DFT results

With LAK on r²SCAN geometries, we obtain for an O atom (bonded to 2 In and 1 Zn; 3.49 Å from the defect) at interstitial H (charge -1; as a hydroxyl; nearest metals Zn at 2.5 Å, In at 2.7 Å, In at 2.7 Å, Zn at 3.1 Å and In at 3.3 Å) in underdense amorphous InGaZnO₄ of density 5.24 g/cm³ (remark: such values missed their lab check; a learned potential made the glass; it may ionize in a larger cell; metals trap two of the electrons, and in HSE06 such forms are almost never as stable as charge +1; includes a lasting rearrangement of the glass) an oxygen-17 quadrupolar coupling C_Q of 5.42 MHz.